{"compound": "Ga8Sb7P", "space_group": "P3m1", "method": "r2SCAN meta-GGA", "energy of mixing from GaP and GaSb in the P63mc structure [meV/atom]": 24.86}